DFT results

At the r2SCAN+rVV10 level, IrO2(110) [P4_2/mnm] deposited on Ba2ZnSb2(010) [Ibam] (remark: this method failed a lab check: work of separation) shows a separation work of 1.82 J/m^2.

At the r2SCAN+rVV10 level, TbTe(100) [Fm-3m] deposited on PbTiO3(100) [Pm-3m] (remark: this method failed a lab check: work of separation) shows a separation work of 2.52 J/m^2.

According to r2SCAN+rVV10, InAs(110) [F-43m] deposited on Ba2SnO4(001) [I4/mmm] has a separation work of 0.481 J/m^2, a minimum interfacial distance of 2.18 Å and an interface dipole of 2.45 eV.

According to r2SCAN+rVV10, MgAu(110) [Pm-3m] deposited on VIr3(110) [Pm-3m] has a separation work of 3.56 J/m^2, a minimum interfacial distance of 2.65 Å and a contact potential difference of -0.597 eV.

According to r2SCAN+rVV10, Nb2Se3(10-1) [P2_1/m] deposited on MoC(10-10) [P-6m2] has a separation work of 0.846 J/m^2, a minimum interfacial distance of 2.02 Å and a contact potential difference of -0.549 eV.

According to r2SCAN+rVV10, the HfO2(−111) (baddeleyite type)–Cu(001) interface (remark: this method failed a lab check: a work of adhesion's change between two substrates) has an ideal work of separation (W_sep) of 1.09 J/m^2, a W_adh (upper limit 2 × metal surface energy) of 1.09 J/m^2 and a wetting angle of 117 deg.

At the r2SCAN+rVV10 level, Ag3Sn(001) [Pmmn] deposited on TaNi2(001) [I4/mmm] shows a separation work of 3.14 J/m^2, a minimum interfacial distance of 2.56 Å and a contact potential difference of -0.833 eV.

According to r2SCAN+rVV10, TaNi3(100) [Pmmn] deposited on MnF2(100) [P4_2/mnm] (remark: this method failed a lab check: work of separation) has a separation work of 1.70 J/m^2.

According to r2SCAN+rVV10, CaMnO3(100) [Pnma] deposited on Sr3BiN(110) [Pm-3m] has a separation work of 1.78 J/m^2, a minimum interfacial distance of 2.40 Å and an interface dipole of 3.61 eV.

According to r2SCAN+rVV10, La2O2S(01-11) [P-3m1] deposited on YCuS2(100) [Pnma] has a separation work of 0.832 J/m^2, a minimum interfacial distance of 2.16 Å and an interface dipole of -1.82 eV.

According to r2SCAN+rVV10, ScPt3(110) [Pm-3m] deposited on BN(110) [F-43m], coincidence cell 2 (remark: this method failed a lab check: work of separation) has a separation work of 1.80 J/m^2.

According to r2SCAN+rVV10, InSb(100) [F-43m] deposited on RuSi(100) [P2_13], coincidence cell 2 has a separation work of 2.24 J/m^2, a minimum interfacial distance of 2.63 Å and an interface dipole of -0.796 eV.

According to r2SCAN+rVV10, the scheelite-type BaWO4(101)–Rh(111) interface (remark: this method failed a lab check: a work of adhesion's change between two substrates) has an ideal work of separation (W_sep) of 0.710 J/m^2, a W_adh (upper limit 2 × metal surface energy) of 0.714 J/m^2 and a wetting angle of 137 deg.

According to r2SCAN+rVV10, PtS2(0001) [P-3m1] deposited on GeSb2Te4(0001) [R-3m] has a separation work of 0.285 J/m^2, a minimum interfacial distance of 3.42 Å and an interface dipole of 0.524 eV.

According to r2SCAN+rVV10, Mo3B2(100) [P4/mbm] deposited on Si(100) [Fd-3m] (remark: this method failed a lab check: work of separation) has a separation work of 4.07 J/m^2.

At the r2SCAN+rVV10 level, Fm-3m Ag(100) on Cc Ga2Se3(010) (remark: this method failed a lab check: work of separation) shows a separation work of 0.990 J/m^2.